Simulation summary

| crystal | case | theory | remark | zero-point correction to the reaction energy to the separated products [eV] |
|---|---|---|---|---|
| OH-terminated amorphous SiO2 (4.1 OH nm⁻²) | reaction O-H* + O-InCl2* → (O)2InCl* + HCl (later ligand exchange; following O-H* + InCl3 → O-InCl2* + HCl; the grafted In is bonded to one O and one OH of the surface), 1.45 nm² surface cell | r2SCAN+rVV10 | may be largely strain; one patch of a glass that a learned potential made | -0.15 |